Relaxed structures from a DFT study of these cases:
- a 2-atom Sn cluster on β-Si3N4(10-10) with 4.5 NH2 and 4.5 NH per nm²
- a single Sn adatom on β-Si3N4(10-10) with 4.5 NH2 and 4.5 NH per nm²
- a 3-atom Sn cluster on β-Si3N4(10-10) with 4.5 NH2 and 4.5 NH per nm²
- a 4-atom Sn cluster on β-Si3N4(10-10) with 4.5 NH2 and 4.5 NH per nm²
- a 5-atom Sn cluster on β-Si3N4(10-10) with 4.5 NH2 and 4.5 NH per nm²
- a 6-atom Sn cluster on β-Si3N4(10-10) with 4.5 NH2 and 4.5 NH per nm²

They can include metastable forms and reference structures, such as a clean host or a free molecule. Learned potentials proposed many of the starting structures, and made any amorphous part.

A slab (H30N54Si36Sn2), relaxed in r2SCAN+rVV10 with the first 48 atoms held:
122
Lattice="11.5584 0 0 -1.5723 11.451 0 0 0 27.6" pbc="T T F"
H 10.956 0.417 2
H 8.768 2.326 2
H 6.58 4.234 2
H 4.391 6.142 2
H 2.203 8.051 2
H 0.014 9.96 2
H 4.838 0.961 3.159
H 2.649 2.87 3.159
H 0.461 4.778 3.159
H 9.831 6.686 3.159
H 7.642 8.595 3.159
H 5.454 10.504 3.159
Si 10.872 0.317 3.477
Si 8.683 2.225 3.477
Si 6.495 4.134 3.477
Si 4.306 6.042 3.477
Si 2.118 7.951 3.477
Si -0.071 9.859 3.477
N 5.232 0.477 3.956
N 9.247 0.663 3.975
N 3.044 2.386 3.956
N 7.058 2.571 3.975
N 0.855 4.294 3.956
N 4.87 4.48 3.975
N 10.225 6.203 3.956
N 2.681 6.388 3.975
N 8.037 8.111 3.956
N 0.493 8.297 3.975
N 5.848 10.02 3.956
N 9.863 10.205 3.975
N 0.355 1.511 4.179
N 9.725 3.42 4.179
N 7.536 5.328 4.179
N 5.348 7.237 4.179
N 3.159 9.145 4.179
N 0.971 11.054 4.179
Si 1.998 1.186 4.629
Si -0.19 3.095 4.629
Si 9.18 5.004 4.629
Si 6.991 6.912 4.629
Si 4.803 8.82 4.629
Si 2.614 10.729 4.629
Si 6.138 1.516 4.997
Si 3.95 3.425 4.997
Si 1.761 5.333 4.997
Si -0.427 7.242 4.997
Si 8.943 9.15 4.997
Si 6.754 11.059 4.997
N 7.25 0.595 5.943
N 5.065 2.505 5.942
N 2.88 4.418 5.944
N 0.688 6.329 5.948
N 10.058 8.235 5.95
N 7.866 10.142 5.945
N 2.112 1.273 6.35
N -0.076 3.18 6.354
N 9.306 5.093 6.358
N 7.109 6.997 6.365
N 4.926 8.905 6.362
N 2.74 10.824 6.356
Si 3.248 0.375 7.304
Si 1.056 2.27 7.308
Si 10.435 4.18 7.312
Si 8.249 6.09 7.31
Si 6.061 8.01 7.317
Si 3.869 9.917 7.308
Si 7.389 0.742 7.665
Si 5.199 2.644 7.663
Si 3.004 4.546 7.67
Si 0.815 6.464 7.673
Si 10.188 8.38 7.677
Si 8.004 10.292 7.67
N 9.026 0.422 8.135
N 6.84 2.323 8.126
N 4.661 4.235 8.125
N 2.465 6.139 8.127
N 9.639 9.962 8.138
N 0.27 8.048 8.162
N 4.159 1.445 8.271
N 1.962 3.347 8.27
N -0.227 5.263 8.294
N 9.144 7.168 8.303
N 6.97 9.076 8.301
N 4.786 10.98 8.28
N 0.168 1.246 8.389
N 9.545 3.158 8.398
N 7.356 5.05 8.381
N 5.164 6.977 8.418
N 2.974 8.882 8.384
N 0.783 10.797 8.376
Si 7.909 3.466 8.842
Si 5.724 5.394 8.81
Si 3.518 7.301 8.822
Si 1.336 9.229 8.838
Si 10.098 1.573 8.858
Si -0.848 11.12 8.86
H -0.025 4.956 9.24
H 9.445 6.765 9.18
H 7.275 8.676 9.177
H 4.91 10.712 9.245
H 4.068 1.383 9.278
H 1.999 3.204 9.275
N 7.784 3.231 10.537
N 10.046 1.282 10.56
N 5.661 5.223 10.587
N 3.322 7.118 10.58
N 1.328 9.02 10.565
N -0.899 10.835 10.559
H 2.512 7.748 10.793
H 6.584 4.958 10.927
H 9.751 11.069 10.948
H 9.13 1.418 10.967
H 6.973 2.82 10.986
H 0.391 9.022 10.955
H 1.843 9.75 11.048
H 10.72 1.808 11.104
H 5.366 6.056 11.076
H 4.089 7.506 11.123
H -0.195 11.333 11.091
H 8.47 3.572 11.192
Sn 4.295 3.567 11.643
Sn 2.181 5.304 11.733

A slab (H30N54Si36Sn2), relaxed in r2SCAN+rVV10 with the first 48 atoms held:
122
Lattice="11.5584 0 0 -1.5723 11.451 0 0 0 27.6" pbc="T T F"
H 10.956 0.417 2
H 8.768 2.326 2
H 6.58 4.234 2
H 4.391 6.142 2
H 2.203 8.051 2
H 0.014 9.96 2
H 4.838 0.961 3.159
H 2.649 2.87 3.159
H 0.461 4.778 3.159
H 9.831 6.686 3.159
H 7.642 8.595 3.159
H 5.454 10.504 3.159
Si 10.872 0.317 3.477
Si 8.683 2.225 3.477
Si 6.495 4.134 3.477
Si 4.306 6.042 3.477
Si 2.118 7.951 3.477
Si -0.071 9.859 3.477
N 5.232 0.477 3.956
N 9.247 0.663 3.975
N 3.044 2.386 3.956
N 7.058 2.571 3.975
N 0.855 4.294 3.956
N 4.87 4.48 3.975
N 10.225 6.203 3.956
N 2.681 6.388 3.975
N 8.037 8.111 3.956
N 0.493 8.297 3.975
N 5.848 10.02 3.956
N 9.863 10.205 3.975
N 0.355 1.511 4.179
N 9.725 3.42 4.179
N 7.536 5.328 4.179
N 5.348 7.237 4.179
N 3.159 9.145 4.179
N 0.971 11.054 4.179
Si 1.998 1.186 4.629
Si -0.19 3.095 4.629
Si 9.18 5.004 4.629
Si 6.991 6.912 4.629
Si 4.803 8.82 4.629
Si 2.614 10.729 4.629
Si 6.138 1.516 4.997
Si 3.95 3.425 4.997
Si 1.761 5.333 4.997
Si -0.427 7.242 4.997
Si 8.943 9.15 4.997
Si 6.754 11.059 4.997
N 5.07 2.512 5.949
N 10.057 8.228 5.944
N 7.865 10.14 5.945
N 7.257 0.605 5.952
N 2.882 4.416 5.952
N 0.69 6.322 5.951
N 2.119 1.288 6.357
N -0.077 3.187 6.357
N 9.29 5.088 6.352
N 7.099 7.003 6.351
N 4.917 8.916 6.354
N 2.731 10.826 6.357
Si 3.237 0.368 7.314
Si 1.057 2.28 7.312
Si 10.434 4.196 7.308
Si 8.244 6.104 7.293
Si 6.049 8.01 7.302
Si 3.857 9.914 7.309
Si 7.386 0.73 7.679
Si 5.196 2.643 7.672
Si 3.004 4.56 7.679
Si 0.814 6.468 7.682
Si 10.187 8.359 7.672
Si 7.997 10.267 7.669
N 0.269 8.053 8.15
N 9.635 9.943 8.126
N 9.028 0.398 8.158
N 6.838 2.314 8.162
N 4.652 4.225 8.161
N 2.459 6.14 8.153
N 4.164 1.433 8.283
N 1.971 3.348 8.283
N 7.329 5.058 8.341
N -0.22 5.257 8.29
N 9.143 7.16 8.277
N 6.947 9.074 8.294
N 4.77 10.978 8.3
N 0.165 1.25 8.395
N 9.534 3.159 8.386
N 5.148 6.981 8.375
N 2.963 8.887 8.38
N 0.767 10.8 8.395
Si 10.084 1.581 8.842
Si 7.902 3.511 8.805
Si 5.716 5.42 8.804
Si 3.514 7.316 8.848
Si -0.876 11.109 8.842
Si 1.333 9.22 8.866
H 4.285 1.154 9.245
H 7.099 8.753 9.247
H 5.033 10.588 9.194
H 1.806 3.314 9.278
H -0.455 5.269 9.278
H 9.075 7.002 9.284
N -1.063 10.795 10.525
N 9.855 1.478 10.561
N 7.889 3.41 10.578
N 5.648 5.404 10.577
N 3.476 7.078 10.564
N 1.3 8.97 10.572
H 8.461 2.569 10.799
H 4.716 5.792 10.824
H 9.709 10.249 10.841
H 2.542 7.18 10.95
H 9.832 0.548 10.952
H 6.988 3.252 11.01
H 5.713 4.5 11.025
H 0.416 9.24 10.986
H 10.461 2.061 11.13
H 4.096 7.696 11.085
H 2.045 9.428 11.082
H -0.725 11.417 11.242
Sn 7.101 6.881 11.74
Sn 9.148 5.042 11.776

A slab (H30N54Si36Sn2), relaxed in r2SCAN+rVV10 with the first 48 atoms held:
122
Lattice="11.5584 0 0 -1.5723 11.451 0 0 0 27.6" pbc="T T F"
H 10.956 0.417 2
H 8.768 2.326 2
H 6.58 4.234 2
H 4.391 6.142 2
H 2.203 8.051 2
H 0.014 9.96 2
H 4.838 0.961 3.159
H 2.649 2.87 3.159
H 0.461 4.778 3.159
H 9.831 6.686 3.159
H 7.642 8.595 3.159
H 5.454 10.504 3.159
Si 10.872 0.317 3.477
Si 8.683 2.225 3.477
Si 6.495 4.134 3.477
Si 4.306 6.042 3.477
Si 2.118 7.951 3.477
Si -0.071 9.859 3.477
N 5.232 0.477 3.956
N 9.247 0.663 3.975
N 3.044 2.386 3.956
N 7.058 2.571 3.975
N 0.855 4.294 3.956
N 4.87 4.48 3.975
N 10.225 6.203 3.956
N 2.681 6.388 3.975
N 8.037 8.111 3.956
N 0.493 8.297 3.975
N 5.848 10.02 3.956
N 9.863 10.205 3.975
N 0.355 1.511 4.179
N 9.725 3.42 4.179
N 7.536 5.328 4.179
N 5.348 7.237 4.179
N 3.159 9.145 4.179
N 0.971 11.054 4.179
Si 1.998 1.186 4.629
Si -0.19 3.095 4.629
Si 9.18 5.004 4.629
Si 6.991 6.912 4.629
Si 4.803 8.82 4.629
Si 2.614 10.729 4.629
Si 6.138 1.516 4.997
Si 3.95 3.425 4.997
Si 1.761 5.333 4.997
Si -0.427 7.242 4.997
Si 8.943 9.15 4.997
Si 6.754 11.059 4.997
N 7.253 0.601 5.947
N 5.062 2.502 5.938
N 2.87 4.41 5.94
N 0.685 6.319 5.943
N 10.059 8.23 5.947
N 7.871 10.145 5.946
N 2.121 1.293 6.367
N -0.073 3.193 6.364
N 9.284 5.086 6.357
N 7.106 7 6.358
N 4.924 8.911 6.358
N 2.736 10.821 6.356
Si 3.235 0.347 7.304
Si 1.031 2.27 7.313
Si 10.415 4.188 7.313
Si 8.226 6.085 7.315
Si 6.041 7.992 7.315
Si 3.855 9.898 7.313
Si 7.382 0.736 7.673
Si 5.212 2.651 7.652
Si 3.013 4.567 7.656
Si 0.82 6.457 7.668
Si 10.198 8.357 7.676
Si 8.003 10.271 7.673
N 9.021 0.404 8.148
N 6.832 2.32 8.139
N 4.647 4.223 8.095
N 2.462 6.126 8.118
N 0.282 8.03 8.15
N 9.642 9.932 8.141
N 4.132 1.455 8.294
N -0.187 5.221 8.275
N 9.151 7.148 8.292
N 6.948 9.072 8.296
N 4.749 10.991 8.294
N 0.137 1.235 8.366
N 9.515 3.162 8.385
N 2.038 3.275 8.364
N 7.327 5.07 8.397
N 5.147 6.97 8.397
N 2.958 8.875 8.38
N 0.761 10.788 8.372
H 2.778 2.583 8.622
Si 10.076 1.597 8.831
Si 7.883 3.494 8.87
Si 5.685 5.384 8.857
Si 3.501 7.303 8.858
Si 1.318 9.224 8.872
Si -0.88 11.119 8.857
H 4.418 1.071 9.185
H 9.34 6.826 9.232
H 7.198 8.704 9.203
H 4.986 10.632 9.208
H -0.163 5.023 9.277
N 5.523 5.035 10.526
N 3.226 7.145 10.539
N 9.974 1.464 10.586
N 7.824 3.216 10.568
N 1.084 9.16 10.575
N -1.126 11.026 10.556
Sn 1.836 3.717 10.765
H 4.605 4.721 10.833
H 10.323 0.542 10.87
H 9.008 1.624 10.883
H 6.908 3.44 10.947
H 2.975 6.214 10.871
H -0.842 10.133 10.946
H 1.517 8.338 10.986
H 0.907 0.318 11.085
H 8.514 3.734 11.109
H 1.4 9.98 11.079
H 5.938 5.647 11.215
H 3.845 7.602 11.193
Sn 11.16 2.849 12.035

A slab (H30N54Si36Sn2, net moment 2 μB), relaxed in r2SCAN+rVV10 with the first 48 atoms held:
122
Lattice="11.5584 0 0 -1.5723 11.451 0 0 0 27.6" pbc="T T F"
H 10.956 0.417 2
H 8.768 2.326 2
H 6.58 4.234 2
H 4.391 6.142 2
H 2.203 8.051 2
H 0.014 9.96 2
H 4.838 0.961 3.159
H 2.649 2.87 3.159
H 0.461 4.778 3.159
H 9.831 6.686 3.159
H 7.642 8.595 3.159
H 5.454 10.504 3.159
Si 10.872 0.317 3.477
Si 8.683 2.225 3.477
Si 6.495 4.134 3.477
Si 4.306 6.042 3.477
Si 2.118 7.951 3.477
Si -0.071 9.859 3.477
N 5.232 0.477 3.956
N 9.247 0.663 3.975
N 3.044 2.386 3.956
N 7.058 2.571 3.975
N 0.855 4.294 3.956
N 4.87 4.48 3.975
N 10.225 6.203 3.956
N 2.681 6.388 3.975
N 8.037 8.111 3.956
N 0.493 8.297 3.975
N 5.848 10.02 3.956
N 9.863 10.205 3.975
N 0.355 1.511 4.179
N 9.725 3.42 4.179
N 7.536 5.328 4.179
N 5.348 7.237 4.179
N 3.159 9.145 4.179
N 0.971 11.054 4.179
Si 1.998 1.186 4.629
Si -0.19 3.095 4.629
Si 9.18 5.004 4.629
Si 6.991 6.912 4.629
Si 4.803 8.82 4.629
Si 2.614 10.729 4.629
Si 6.138 1.516 4.997
Si 3.95 3.425 4.997
Si 1.761 5.333 4.997
Si -0.427 7.242 4.997
Si 8.943 9.15 4.997
Si 6.754 11.059 4.997
N 7.252 0.598 5.94
N 5.064 2.504 5.941
N 2.879 4.415 5.948
N 0.687 6.326 5.946
N 10.057 8.235 5.947
N 7.867 10.143 5.945
N 2.112 1.27 6.356
N -0.075 3.176 6.358
N 9.308 5.092 6.359
N 7.116 6.998 6.361
N 4.928 8.909 6.359
N 2.742 10.825 6.359
Si 3.246 0.368 7.311
Si 1.058 2.27 7.316
Si 10.435 4.18 7.314
Si 8.254 6.093 7.31
Si 6.063 8.009 7.308
Si 3.867 9.914 7.311
Si 7.386 0.733 7.659
Si 5.2 2.647 7.66
Si 3.01 4.55 7.676
Si 0.819 6.468 7.669
Si 10.193 8.385 7.671
Si 8.008 10.288 7.668
N 9.021 0.415 8.137
N 6.841 2.314 8.119
N 4.669 4.233 8.129
N 2.465 6.141 8.127
N 0.273 8.052 8.143
N 9.644 9.967 8.138
N 4.162 1.445 8.274
N 1.965 3.35 8.282
N -0.223 5.263 8.297
N 9.147 7.176 8.296
N 6.964 9.08 8.3
N 4.782 10.976 8.298
N 0.166 1.251 8.404
N 9.542 3.157 8.403
N 7.363 5.058 8.39
N 5.168 6.98 8.392
N 2.976 8.88 8.386
N 0.79 10.794 8.393
Si 7.896 3.472 8.832
Si 5.72 5.407 8.82
Si 3.526 7.302 8.82
Si 10.088 1.569 8.856
Si 1.34 9.215 8.855
Si -0.845 11.12 8.871
H 0.017 4.914 9.216
H 9.4 6.811 9.204
H 7.256 8.682 9.183
H 5.1 10.553 9.159
H 4.178 1.266 9.267
H 2.034 3.176 9.279
N 7.63 3.264 10.531
N 10.002 1.262 10.55
N 5.588 5.283 10.571
N 3.408 7.08 10.563
N 1.293 8.937 10.562
N -0.894 10.824 10.567
H 7.234 2.392 10.844
H 6.189 4.506 10.874
H 2.503 7.472 10.857
H 0.362 9.069 10.946
H 9.092 1.132 10.963
H 9.762 11.047 10.97
H 5.934 6.102 11.077
H 4.11 7.588 11.108
H 1.928 9.511 11.106
H -0.182 11.302 11.106
H 10.576 1.822 11.167
H 8.3 3.607 11.205
Sn 3.52 4.978 11.695
Sn 4.69 6.406 13.891

A slab (H30N54Si36Sn2, net moment 2 μB), relaxed in r2SCAN+rVV10 with the first 48 atoms held:
122
Lattice="11.5584 0 0 -1.5723 11.451 0 0 0 27.6" pbc="T T F"
H 10.956 0.417 2
H 8.768 2.326 2
H 6.58 4.234 2
H 4.391 6.142 2
H 2.203 8.051 2
H 0.014 9.96 2
H 4.838 0.961 3.159
H 2.649 2.87 3.159
H 0.461 4.778 3.159
H 9.831 6.686 3.159
H 7.642 8.595 3.159
H 5.454 10.504 3.159
Si 10.872 0.317 3.477
Si 8.683 2.225 3.477
Si 6.495 4.134 3.477
Si 4.306 6.042 3.477
Si 2.118 7.951 3.477
Si -0.071 9.859 3.477
N 5.232 0.477 3.956
N 9.247 0.663 3.975
N 3.044 2.386 3.956
N 7.058 2.571 3.975
N 0.855 4.294 3.956
N 4.87 4.48 3.975
N 10.225 6.203 3.956
N 2.681 6.388 3.975
N 8.037 8.111 3.956
N 0.493 8.297 3.975
N 5.848 10.02 3.956
N 9.863 10.205 3.975
N 0.355 1.511 4.179
N 9.725 3.42 4.179
N 7.536 5.328 4.179
N 5.348 7.237 4.179
N 3.159 9.145 4.179
N 0.971 11.054 4.179
Si 1.998 1.186 4.629
Si -0.19 3.095 4.629
Si 9.18 5.004 4.629
Si 6.991 6.912 4.629
Si 4.803 8.82 4.629
Si 2.614 10.729 4.629
Si 6.138 1.516 4.997
Si 3.95 3.425 4.997
Si 1.761 5.333 4.997
Si -0.427 7.242 4.997
Si 8.943 9.15 4.997
Si 6.754 11.059 4.997
N 7.254 0.593 5.941
N 5.069 2.502 5.947
N 2.882 4.412 5.948
N 0.693 6.32 5.946
N 10.061 8.233 5.949
N 7.87 10.139 5.942
N 2.096 1.295 6.36
N -0.09 3.207 6.358
N 9.276 5.103 6.358
N 7.09 7.009 6.356
N 4.914 8.934 6.358
N 2.715 10.838 6.358
Si 3.243 0.397 7.308
Si 1.046 2.306 7.31
Si 10.413 4.207 7.314
Si 8.225 6.108 7.316
Si 6.043 8.018 7.311
Si 3.856 9.932 7.309
Si 7.389 0.743 7.659
Si 5.211 2.658 7.67
Si 3.028 4.563 7.672
Si 0.833 6.467 7.669
Si 10.192 8.375 7.676
Si 8.009 10.286 7.66
N 9.031 0.418 8.117
N 6.854 2.32 8.137
N 4.673 4.236 8.139
N 2.479 6.143 8.141
N 0.288 8.054 8.125
N 9.654 9.975 8.132
N 4.17 1.448 8.29
N 1.986 3.352 8.288
N -0.209 5.261 8.29
N 9.157 7.167 8.281
N 6.978 9.078 8.275
N 4.78 10.991 8.284
N 0.14 1.292 8.399
N 9.519 3.191 8.411
N 7.332 5.095 8.409
N 5.143 7.01 8.398
N 2.952 8.918 8.392
N 0.769 10.83 8.399
Si 10.051 1.604 8.835
Si 1.31 9.248 8.821
Si -0.868 11.162 8.823
Si 7.868 3.519 8.859
Si 5.686 5.437 8.873
Si 3.502 7.342 8.856
H 3.837 1.572 9.236
H 1.684 3.449 9.247
H -0.513 5.37 9.248
H 4.458 11.098 9.235
H 9.042 7.149 9.288
H 6.944 8.939 9.274
N 9.885 1.3 10.533
N 7.584 3.386 10.556
N 5.411 5.344 10.572
N 3.241 7.249 10.565
N 1.118 9.092 10.565
N -0.967 11.002 10.575
H 9.069 0.796 10.843
H 11.308 0.034 10.879
H 3.498 6.342 10.943
H 1.639 8.25 10.854
H 7.583 2.466 10.965
H 5.767 4.483 10.972
H 1.365 0.014 11.08
H 5.788 6.117 11.107
H 3.734 7.95 11.109
H 1.53 9.858 11.107
H 10.14 2.005 11.21
H 8.072 4.026 11.169
Sn -0.961 8.917 11.708
Sn 0.322 10.295 13.877

A slab (H30N54Si36Sn2), relaxed in PBEsol with the first 48 atoms held:
122
Lattice="11.5584 0 0 -1.5723 11.451 0 0 0 27.6" pbc="T T F"
H 10.956 0.417 2
H 8.768 2.326 2
H 6.58 4.234 2
H 4.391 6.142 2
H 2.203 8.051 2
H 0.014 9.96 2
H 4.838 0.961 3.159
H 2.649 2.87 3.159
H 0.461 4.778 3.159
H 9.831 6.686 3.159
H 7.642 8.595 3.159
H 5.454 10.504 3.159
Si 10.872 0.317 3.477
Si 8.683 2.225 3.477
Si 6.495 4.134 3.477
Si 4.306 6.042 3.477
Si 2.118 7.951 3.477
Si -0.071 9.859 3.477
N 5.232 0.477 3.956
N 9.247 0.663 3.975
N 3.044 2.386 3.956
N 7.058 2.571 3.975
N 0.855 4.294 3.956
N 4.87 4.48 3.975
N 10.225 6.203 3.956
N 2.681 6.388 3.975
N 8.037 8.111 3.956
N 0.493 8.297 3.975
N 5.848 10.02 3.956
N 9.863 10.205 3.975
N 0.355 1.511 4.179
N 9.725 3.42 4.179
N 7.536 5.328 4.179
N 5.348 7.237 4.179
N 3.159 9.145 4.179
N 0.971 11.054 4.179
Si 1.998 1.186 4.629
Si -0.19 3.095 4.629
Si 9.18 5.004 4.629
Si 6.991 6.912 4.629
Si 4.803 8.82 4.629
Si 2.614 10.729 4.629
Si 6.138 1.516 4.997
Si 3.95 3.425 4.997
Si 1.761 5.333 4.997
Si -0.427 7.242 4.997
Si 8.943 9.15 4.997
Si 6.754 11.059 4.997
N 7.262 0.611 5.957
N 5.072 2.517 5.954
N 2.883 4.419 5.959
N 0.691 6.323 5.96
N 10.058 8.229 5.953
N 7.868 10.143 5.954
N 2.125 1.289 6.363
N -0.069 3.19 6.362
N 9.297 5.091 6.356
N 7.106 7.007 6.355
N 4.926 8.921 6.359
N 2.738 10.83 6.362
Si 3.249 0.377 7.325
Si 1.068 2.288 7.323
Si 10.446 4.206 7.319
Si 8.255 6.114 7.303
Si 6.061 8.019 7.312
Si 3.869 9.925 7.318
Si 7.394 0.739 7.689
Si 5.203 2.651 7.682
Si 3.014 4.57 7.69
Si 0.823 6.476 7.697
Si 10.194 8.365 7.687
Si 8.004 10.274 7.683
N 9.644 9.952 8.145
N 9.037 0.408 8.176
N 6.847 2.325 8.173
N 4.663 4.236 8.171
N 2.472 6.153 8.17
N 0.28 8.064 8.165
N 4.178 1.435 8.31
N 1.985 3.352 8.299
N -0.214 5.266 8.312
N 9.144 7.17 8.302
N 6.946 9.086 8.324
N 4.777 10.987 8.331
N 0.18 1.261 8.424
N 9.546 3.171 8.408
N 7.34 5.069 8.36
N 5.163 6.992 8.395
N 2.976 8.899 8.397
N 0.78 10.81 8.419
Si 7.911 3.521 8.83
Si 5.727 5.428 8.83
Si 10.095 1.593 8.869
Si 3.529 7.329 8.872
Si 1.346 9.227 8.89
Si -0.864 11.116 8.869
H 5.158 10.505 9.148
H 4.441 1.041 9.213
H 1.905 3.237 9.307
H -0.45 5.262 9.313
H 9.069 6.991 9.321
H 7.14 8.715 9.265
N 9.856 1.504 10.596
N 7.894 3.41 10.606
N 5.635 5.415 10.606
N 3.503 7.107 10.598
N 1.312 8.973 10.604
N -1.049 10.782 10.559
H 8.476 2.552 10.818
H 4.69 5.839 10.833
H 9.698 10.244 10.857
H 9.849 0.566 10.997
H 6.979 3.264 11.037
H 2.562 7.267 10.983
H 0.41 9.278 10.991
H 5.676 4.502 11.061
H 4.158 7.728 11.096
H 2.053 9.472 11.103
H 10.457 2.116 11.161
H -0.732 11.426 11.28
Sn 7.107 6.886 11.719
Sn 9.158 5.048 11.75

A slab (H30N54Si36Sn2), relaxed in rev-vdW-DF2 with the first 48 atoms held:
122
Lattice="11.5584 0 0 -1.5723 11.451 0 0 0 27.6" pbc="T T F"
H 10.956 0.417 2
H 8.768 2.326 2
H 6.58 4.234 2
H 4.391 6.142 2
H 2.203 8.051 2
H 0.014 9.96 2
H 4.838 0.961 3.159
H 2.649 2.87 3.159
H 0.461 4.778 3.159
H 9.831 6.686 3.159
H 7.642 8.595 3.159
H 5.454 10.504 3.159
Si 10.872 0.317 3.477
Si 8.683 2.225 3.477
Si 6.495 4.134 3.477
Si 4.306 6.042 3.477
Si 2.118 7.951 3.477
Si -0.071 9.859 3.477
N 5.232 0.477 3.956
N 9.247 0.663 3.975
N 3.044 2.386 3.956
N 7.058 2.571 3.975
N 0.855 4.294 3.956
N 4.87 4.48 3.975
N 10.225 6.203 3.956
N 2.681 6.388 3.975
N 8.037 8.111 3.956
N 0.493 8.297 3.975
N 5.848 10.02 3.956
N 9.863 10.205 3.975
N 0.355 1.511 4.179
N 9.725 3.42 4.179
N 7.536 5.328 4.179
N 5.348 7.237 4.179
N 3.159 9.145 4.179
N 0.971 11.054 4.179
Si 1.998 1.186 4.629
Si -0.19 3.095 4.629
Si 9.18 5.004 4.629
Si 6.991 6.912 4.629
Si 4.803 8.82 4.629
Si 2.614 10.729 4.629
Si 6.138 1.516 4.997
Si 3.95 3.425 4.997
Si 1.761 5.333 4.997
Si -0.427 7.242 4.997
Si 8.943 9.15 4.997
Si 6.754 11.059 4.997
N 7.258 0.607 5.962
N 5.071 2.514 5.96
N 2.883 4.417 5.962
N 0.691 6.322 5.962
N 10.058 8.228 5.955
N 7.866 10.14 5.956
N 2.118 1.288 6.367
N -0.077 3.187 6.367
N 9.292 5.09 6.361
N 7.1 7.005 6.36
N 4.918 8.918 6.364
N 2.731 10.828 6.367
Si 3.245 0.377 7.334
Si 1.065 2.289 7.332
Si 10.442 4.205 7.328
Si 8.253 6.116 7.312
Si 6.058 8.021 7.322
Si 3.864 9.924 7.328
Si 7.399 0.745 7.697
Si 5.209 2.658 7.69
Si 3.017 4.574 7.697
Si 0.826 6.483 7.7
Si 10.199 8.374 7.689
Si 8.009 10.281 7.686
N 9.652 9.962 8.143
N 9.045 0.417 8.177
N 6.855 2.334 8.181
N 4.669 4.244 8.182
N 2.475 6.159 8.172
N 0.287 8.072 8.169
N 4.174 1.446 8.307
N 1.981 3.36 8.309
N -0.211 5.269 8.317
N 9.153 7.173 8.305
N 6.957 9.086 8.321
N 4.779 10.992 8.325
N 0.184 1.271 8.448
N 9.552 3.18 8.437
N 7.347 5.08 8.389
N 5.165 7.003 8.423
N 2.981 8.91 8.431
N 0.785 10.822 8.449
Si 10.097 1.596 8.89
Si 7.915 3.527 8.854
Si 5.73 5.436 8.853
Si 3.526 7.331 8.894
Si 1.345 9.234 8.915
Si -0.864 11.123 8.89
H 5.029 10.607 9.236
H 4.279 1.175 9.283
H 1.816 3.322 9.312
H -0.445 5.277 9.315
H 9.078 7.017 9.322
H 7.095 8.772 9.288
N 9.852 1.471 10.615
N 7.891 3.418 10.635
N 5.649 5.418 10.635
N 3.469 7.078 10.618
N 1.292 8.961 10.628
N -1.069 10.779 10.576
H 8.459 2.568 10.863
H 4.708 5.813 10.878
H 9.683 10.232 10.872
H 9.81 0.527 10.997
H 2.518 7.176 10.99
H 0.389 9.231 11.027
H 6.978 3.265 11.066
H 5.713 4.51 11.095
H 10.466 2.044 11.202
H 4.079 7.71 11.153
H 2.028 9.435 11.155
H -0.744 11.405 11.308
Sn 9.182 5.067 11.832
Sn 7.114 6.929 11.797
